Calculated properties

HISS predicts that Ge_Si–V_Si in 4H-silicon carbide (both defect sites at hexagonal (h) Si positions, net magnetization 2 μB in charge state 0 and 3 μB in charge state -1, with charge state 0 in a metastable structure) (remark: the same atoms are lower as another defect; may be a broken-symmetry spin state; the pair isn't bound at some charges; this method missed its lab check) has a (0/-) charge transition level above the VBM of 1.75 eV and a (0/-) charge transition level below the CBM of 1.93 eV.

DD-r²SCAN gives N on O's site in HfO2 (Pca21) (on the O site with 4 Hf neighbours at a mean 2.18 Å, net spin 0 μB at charge +5 and 1 μB at charge +4, in a metastable form at charge +5) (remark: it has rearranged away from the named sites; one charge is never the lowest (negative U); an unsure charge correction; a lower structure may be missing; the host itself traps this carrier about as well) a (5+/4+) charge transition level above the VBM of 0.43 eV and a (5+/4+) charge transition level below the CBM of 6.45 eV.